t-ZrO$_2$ (112) slab in vacuum (P42/nmc, 5 cation layers), indexed on a 3.6 × 3.6 × 5.2 Å cell, bare, held to its symmetry; HSE06 on r2SCAN+rVV10 geometries (remark: not checked against measurements; keeps its phase only while its symmetry is held; the k-mesh can miss a band edge); χ (bulk CBM, two-surface average) 1.49 eV